crystal	space group	method	electron band mass [mₑ]
Ba4S3O	Pm-3m	DFT (PBE)	0.45